r²SCANh predicts that chalcopyrite BeSiN2 (I-42d) (+2% biaxial strain in the (110) plane) has a theoretical band-gap energy of 4.91 eV.